Simulation summary

Q: What does PBE0-D3(BJ) give for gaseous HfCp2Me2?
A: The shortest Hf-C bond in the coordination sphere of the central atom is 2.247 Å, the max. Hf-C bond length (central atom to ligand) is 2.531 Å, the IAO charge on the central Hf is 1.31 e and the q(Hf) of the central atom from Bader analysis is 2.19 e.

Q: What does ωB97X-D3(BJ) give for gaseous HfCp(NMe2)3 (name: (cyclopentadienyl)tris(dimethylamido)hafnium)?
A: The distance from the Hf centre to the nearest ligand C atom is 2.514 Å, the longest centre–ligand distance r_max(Hf–C) is 2.556 Å, the distance from the Hf centre to the nearest ligand N atom is 2.050 Å, the longest centre–ligand distance r_max(Hf–N) is 2.061 Å, the minimum cyclopentadienyl–hafnium–nitrogen angle is 111 ° and the ∠(Cp–Hf–N)_max is 117 °.

Q: What does PBE0-D3(BJ) give for gaseous HfCpEt3?
A: The shortest Hf-C bond in the coordination sphere of the central atom is 2.221 Å, the max. Hf-C bond length (central atom to ligand) is 2.504 Å, the IAO charge on the central Hf is 1.43 e and the q(Hf) of the central atom from Bader analysis is 2.24 e.

Task: estimate the ωB97X-D3(BJ) result for gaseous HfCp2Br2 (name: dibromobis(cyclopentadienyl)hafnium).
Answer: distance from the Hf centre to the nearest ligand C atom 2.477 Å, longest centre–ligand distance r_max(Hf–C) 2.519 Å, hafnium–bromine distance (centre to ligand) 2.559 Å, Br–Hf–Br angle 98 °, ∠(Br–Hf–Cp)_min 106 ° and max ∠(Br–Hf–Cp) 107 °

Task: estimate the ωB97X-D3(BJ) result for gaseous Hf(CF3)(OMe)3⁺ (doublet, rearranged, cation of: trimethoxo(trifluoromethyl)hafnium).
Answer: shortest hafnium–carbon distance 2.472 Å and shortest hafnium–oxygen distance 1.894 Å

Task: estimate the ωB97X-D3(BJ) result for gaseous HfCpH2⁺ (singlet, cation of: (cyclopentadienyl)dihydridohafnium).
Answer: distance from the Hf centre to the nearest ligand C atom 2.410 Å, longest centre–ligand distance r_max(Hf–C) 2.430 Å, hafnium–hydrogen distance (centre to ligand) 1.816 Å, ∠(Cp_cent–Hf–H) 105 ° and H–Hf–H angle 110 °

Q: What does ωB97X-D3(BJ) give for gaseous HfCp(NH2)3 (name: triamido(cyclopentadienyl)hafnium)?
A: The distance from the Hf centre to the nearest ligand C atom is 2.492 Å, the longest centre–ligand distance r_max(Hf–C) is 2.560 Å, the hafnium–nitrogen distance (centre to ligand) is 2.055 Å, the minimum cyclopentadienyl–hafnium–nitrogen angle is 110 °, the ∠(Cp–Hf–N)_max is 126 ° and the min ∠N-Hf-N is 99 °.

Q: What does ωB97X-D3(BJ) give for gaseous Hf(MeCp)2Me(OMe)⁻ (doublet, anion of: methoxo(methyl)bis(methylcyclopentadienyl)hafnium) (remark: more diffuse functions might bind the anion more; the ion is at best metastable)?
A: The distance from the Hf centre to the nearest ligand C atom is 2.347 Å, the longest centre–ligand distance r_max(Hf–C) is 2.593 Å, the Hf–O distance is 2.089 Å, the smallest C-Hf-MeCp angle is 104 degrees, the largest C-Hf-MeCp angle is 107 degrees and the θ(C–Hf–O) is 87 °.

Task: estimate the ωB97X-D3(BJ) result for gaseous HfCpH2⁻ (singlet, anion of: (cyclopentadienyl)dihydridohafnium) (remark: a ground state's spin is unsure).
Answer: distance from the Hf centre to the nearest ligand C atom 2.311 Å, longest centre–ligand distance r_max(Hf–C) 2.562 Å, hafnium–hydrogen distance (centre to ligand) 1.947 Å, minimum cyclopentadienyl–hafnium–hydrogen angle 112 °, ∠(Cp–Hf–H)_max 126 ° and H–Hf–H angle 122 °

Task: estimate the ωB97X-D3(BJ) result for gaseous HfCp2Cl (name: chlorobis(cyclopentadienyl)hafnium).
Answer: distance from the Hf centre to the nearest ligand C atom 2.455 Å, longest centre–ligand distance r_max(Hf–C) 2.498 Å, Hf–Cl distance 2.407 Å, Cl–Hf–Cp(centroid) angle 112 ° and cyclopentadienyl–hafnium–cyclopentadienyl angle 137 °

Q: What does ωB97X-D3(BJ) give for gaseous Hf(EtCp)(NMe2)⁺ (doublet, rearranged, cation of: (dimethylamido)(ethylcyclopentadienyl)hafnium)?
A: The shortest hafnium–carbon distance is 2.363 Å and the Hf–N distance is 1.974 Å.

Q: What does PBE0-D3(BJ) give for gaseous HfCp2(OMe)2?
A: The shortest Hf-C bond in the coordination sphere of the central atom is 2.526 Å, the max. Hf-C bond length (central atom to ligand) is 2.547 Å, the d(Hf-O), centre to ligand is 1.953 Å, the IAO charge on the central Hf is 1.44 e and the q(Hf) of the central atom from Bader analysis is 2.43 e.

Q: What does PBE0-D3(BJ) give for gaseous HfCp(OiPr)3?
A: The shortest Hf-C bond in the coordination sphere of the central atom is 2.510 Å, the max. Hf-C bond length (central atom to ligand) is 2.525 Å, the d(Hf-O), centre to ligand is 1.927 Å, the IAO charge on the central Hf is 1.48 e and the q(Hf) of the central atom from Bader analysis is 2.55 e.